Computed values

Compound; Space group; System; Theory; Remark; Result
alpha-quartz silicon dioxide; P3_221; H at an interstitial site (H_i), charge 0, spin 1/2, about C2 symmetry, nucleus: O with 2 Si at 1.61 Å, 2.36 Å from the atom with the most spin, mean of 2 alike; PBEsol on HSE06 geometries; this charge is never the stable one; "isotropic ¹⁷O hyperfine coupling a -15.1 MHz; axial ¹⁷O hyperfine coupling b (A∥ = a + 2b) -4.50 MHz; quadrupole coupling eQVzz/h of ¹⁷O -5.15 MHz; net spin on the atom (in its Voronoi cell) 0.026 electrons"
monoclinic hafnia; P2_1/c; substitutional Mo impurity at the Hf site (Mo_Hf), charge -1, spin 3/2, about C1 symmetry, nucleus: O with 3 Hf at 2.08 to 2.13 Å, 2.69 Å from the atom with the most spin; r2SCAN on HSE06 geometries; in a test radical the isotropic part was over 25% off the all-electron value; "isotropic ¹⁷O hyperfine coupling a -12.5 MHz; axial ¹⁷O hyperfine coupling b (A∥ = a + 2b) -1.92 MHz"
corundum (aluminum oxide); -; Ge–H defect pair (Ge_Al–H_i), charge -1, spin 1/2, about C3 symmetry, nucleus: O with 4 Al at 1.84 to 1.99 Å, 5.09 Å from the atom with the most spin, mean of 3 alike; r2SCAN on HSE06 geometries; in a test radical the isotropic part was over 25% off the all-electron value; "isotropic ¹⁷O hyperfine coupling a -3.78 MHz; axial ¹⁷O hyperfine coupling b (A∥ = a + 2b) -0.61 MHz"